[r2SCAN] BN (boron nitride) (F-43m, #216), substitutional copper on the boron site, q = -2 (remark: such values missed their lab check, which had only other elements): initial-state B 1s core-level binding-energy shift relative to the perfect crystal, averaged over 12 atoms 2.6 Å from the defect center = -1.48 eV